DFT results

## In1 O1 Ti2 (P63/mmc)
MACE-MPA-0 (machine-learned potential) results
shear modulus (Hill average): 54.12 GPa
Young's modulus (Hill average): 142.8 GPa
elastic constant C11: 171.5 GPa
elastic constant C12: 75.69 GPa
elastic constant C13: 123.1 GPa
elastic constant C33: 263.5 GPa

## HfAg2 (P4/nmm)
LDA results
shear modulus (Hill average): 44.41 GPa
Young's modulus (Hill average): 120.8 GPa
elastic constant C11: 189.7 GPa
elastic constant C12: 105.6 GPa
elastic constant C13: 137.1 GPa
elastic constant C33: 159.1 GPa

## Sc2RuNi (P4/mmm)
SevenNet-0 (machine-learned potential) results
shear modulus (Hill average): 21.66 GPa
Young's modulus (Hill average): 61.34 GPa
elastic constant C11: 161.7 GPa
elastic constant C12: 90.51 GPa
elastic constant C13: 107.4 GPa
elastic constant C33: 169.6 GPa

## Ta4TiN5 (P-6m2)
SevenNet-l3i5 (machine-learned potential) results
shear modulus (Hill average): 181.3 GPa
Young's modulus (Hill average): 456.5 GPa
elastic constant C11: 551.0 GPa
elastic constant C12: 229.9 GPa
elastic constant C13: 125.9 GPa
elastic constant C33: 779.3 GPa

## ordered Mg0.5Cd0.25Hg0.25S0.5Se0.5 (Pmm2)
PET-OMAD-S (machine-learned potential) results
shear modulus (Hill average): 14.65 GPa
Young's modulus (Hill average): 40.20 GPa
highest zone-centre vibration of the computed cell: 336.4 cm⁻¹
energy of mixing from Cd3HgS2Se2 and Mg3HgS2Se2 in the Pmm2 structure: 0.743 meV/atom
Poisson's ratio (Hill average): 0.372
longitudinal speed of sound in a polycrystal: 3.882 km/s

## wurtzite boron phosphide
PBEsol results
shear modulus (Hill average): 163.9 GPa
Young's modulus (Hill average): 372.1 GPa
elastic constant C11: 412.9 GPa
elastic constant C12: 63.15 GPa
elastic constant C13: 27.69 GPa
elastic constant C33: 465.1 GPa
measured: BP (F-43m): shear modulus 136 GPa, Young's modulus 324 GPa

## Co1 Ge1 Ir1 Ti1 (I-4m2)
PET-OMat-S (machine-learned potential) results
shear modulus (Hill average): 66.55 GPa
Young's modulus (Hill average): 180.5 GPa
elastic constant C11: 248.1 GPa
elastic constant C12: 207.3 GPa
elastic constant C13: 157.0 GPa
elastic constant C33: 344.8 GPa

## Ta2 Ti3 W1 (Amm2)
EAM (force field) results
shear modulus (Hill average): 57.25 GPa
Young's modulus (Hill average): 153.4 GPa
Poisson's ratio (Hill average): 0.340
longitudinal speed of sound in a polycrystal: 4.649 km/s
transverse speed of sound in a polycrystal: 2.290 km/s
elastic Debye temperature: 295.0 K